Computed values

Calculations on 3C-SiC (thickness 10 µm, doping 2e16 cm⁻³) with Quantum ESPRESSO (PBE) yield a VBR of 216 V, a peak E-field at breakdown of 1.23 MV/cm and a field at which the electron ionization coefficient α equals 10⁴ cm⁻¹ of 1.01 MV/cm.
Calculations on hexagonal Ni2Si [P-62m] with r²SCAN yield a D_calc of 7.51 g cm⁻³, an energy relative to competing phases of -42 meV atom⁻¹, an energy of cohesion of 5.18 eV atom⁻¹ and an electronic density of states at the Fermi level N(EF) of 0.30 per eV per atom. In the lab, Ni2Si (orthorhombic, Pnma) shows a density of 7.4 g/cm³ (298 K).
Calculations on hexagonal AgBaSb [P63/mmc] with r2SCAN+rVV10 yield a net magnetization of 0.00 Bohr magnetons per atom.
With GGA-PBEsol, we obtain for orthorhombic Ga2Sr [Imma] an enthalpy of formation of -0.52 eV atom⁻¹.
Calculations on Ti/P/GaP(110) with our DFT code (PBE) yield a Schottky barrier to the conduction band of 1.58 eV and a log₁₀ D(E_midgap) of 14.52 per eV and cm².
With our DFT code (PBEsol), we obtain for Cu: the Cu(100) surface with 1 Cu, 1 O and 1 H added, structure 36712e an energy relative to the initial configuration of -0.56 eV.
With evGW0, we obtain for orthorhombic CsF7InSc [Pmma] a computed band-gap energy of 8.97 eV.
With DD-RSH-CAM with spin-orbit coupling, we obtain for spinel Al2S4Zn a computed band-gap energy of 3.84 eV. Experimentally, Al2S4Zn (Fd-3m) has a band gap of 3.42 eV (spinel).
Calculations on rhombohedral Ba3Gd4O9 [R3] with r²SCAN yield a D_calc of 6.94 g cm⁻³, an energy relative to competing phases of 33 meV atom⁻¹ and an energy of cohesion of 6.34 eV atom⁻¹.
Calculations on orthorhombic Fe2Si7U3 [Cmmm] with r²SCAN yield a D_calc of 8.58 g cm⁻³ and an electronic density of states at the Fermi level N(EF) of 0.69 per eV per atom. As measured, it has a density of 8.6 g/cm³ (X-ray density, X-ray diffraction).
Calculations on monoclinic BiHf2 [C2/m] with r2SCAN+rVV10 yield an enthalpy of formation of -0.20 eV atom⁻¹.
With r²SCAN, we obtain for NiInGe [R-3m] a cell volume per atom of 17.2 Å^3/atom.
Calculations on the HKMG stack (TaC gate, 2.5 nm HfO2 HK, 0.5 nm SiO2 IL, contact plane containing 4 V, O plane containing 3 N) with GGA-PBE yield a work of separation per unit area of 6.33 J/m2.
Calculations on titanium on (110)-oriented GaP capped with 2 atomic layers of silicon with our DFT code (PBE) yield a Schottky barrier to the conduction band of 1.49 eV, a log₁₀ D(E_midgap) of 13.77 per eV and cm² and a work of separation per unit area of 2.60 J/m2.
Calculations on Al4AsSb3 on AlGaSb2 at −1% strain, anion first with VASP (PBE) (remark: positive if it keeps its carrier in the second material) yield a valence band edge offset of 0.308 eV and a conduction-band discontinuity ΔEC of 0.0313 eV.
Calculations on SrHfS3 [Pm-3m] with r²SCAN yield a D_calc of 4.94 g cm⁻³, an energy relative to competing phases of 148 meV atom⁻¹ and an energy of cohesion of 5.35 eV atom⁻¹.
Calculations on Ge:Ga ([Ga] = 10^19.92 cm⁻³) grown at 700 °C with our DFT code (r2SCAN) yield a log10 of the free hole concentration p in cm⁻³ of 19.92, a log₁₀ of the solubility C_sol in cm⁻³ of 20.82 and a solute supersaturation Δμ of -0.600 eV.
Calculations on the orthorhombic BiPd(111) surface [Cmcm] with r²SCAN yield a work function of 4.30 eV.
With r2SCAN+rVV10, we obtain for rhombohedral As2Cu3Rb3 [R-3m] a net magnetization of 0.00 Bohr magnetons per atom.
Calculations on NbC/HfO2 (2.8 nm)/SiO2 (0.6 nm) with our DFT code (r2SCAN) yield a threshold voltage of -0.524 V, a log₁₀(J_gate) of -3.42 A/cm² and an effective metal work function of 3.69 eV.
Calculations on monoclinic Hf2InO8Sb [C2/c] with r²SCAN yield a D_calc of 8.21 g cm⁻³, an energy relative to competing phases of 20 meV atom⁻¹ and an energy of cohesion of 6.11 eV atom⁻¹.
With VASP (PBEsol with hybrid band edges), we obtain for GaN doped with beryllium (10^15.7 cm⁻³) and indium (10^19 cm⁻³) and annealed at 600 °C following growth at 700 °C in 10^0 bar of hydrogen with anion share 1 (remark: hydrogen from H2 or its compound with the anion, whichever gives it the lower chemical potential) an EA − EV of 0.406 eV.
With our DFT code (PBE), we obtain for −2% strained Au/Ag(111) a normalized first moment of the d-projected DOS of -3.65 eV, a lowest swap energy with the first subsurface layer of -0.06 eV, an oxygen reduction reaction (ORR) overpotential of 0.841 V and an electrochemical dissolution potential of 1.56 V.
Calculations on H|Si2|H with 14×10¹² holes per cm² with r²SCAN yield a Stark-induced change in the band gap of -6 meV and a capacitance-equivalent oxide thickness of 1.72 nm.